First-principles data

evGW0@r²SCAN gives ZrRhAs (F-43m) a calculated band gap of 1.9 eV.
r²SCAN gives LaAlPAs (Cm) a volume of 26 Å³ per atom.
HSE06+D3 gives ScHBrI (P63mc) (on the lattice of YHBrI) an average nearest-neighbour interatomic distance of 2.582 angstrom and a Sc-site bond length averaged over the 3 nearest neighbours of 2.251 angstrom.
r²SCAN gives BaSrBi10 (C2/m) (remark: doubtful: it relaxed to a cell whose proportions differ from the given one's by over 8%) a bulk modulus of 29 GPa.
PET-OMat-S (machine-learned potential) gives ZnGa2SnN4 (Pmm2) a lowest zone-center optical phonon frequency (negative if imaginary) of 114.3 1/cm, an orientation-averaged phonon thermal conductivity at room temperature of 45.57 W m⁻¹ K⁻¹ and a mean κ_lat of the monoisotopic crystal at room temperature of 50.20 W m⁻¹ K⁻¹.
vdW-DF3-opt1 predicts that AuSbAs2 (I-42d) has a calculated band gap of 0.0 eV.
GGA-PBEsol predicts that WPtCu (P4/nmm) (-1% biaxial strain in the (110) plane) has a density of states within about 0.2 eV of the Fermi energy of 0.441 states/eV per atom, a strain energy per atom of 2.631 meV/atom and an avg. in-plane stress (+ = tension) of -2.892 GPa.
HSE06 gives Hf8Rh2AgAu (I4/mmm) (-3% biaxial strain in the (110) plane, other dimensions held) a calculated band gap of 0.0 eV.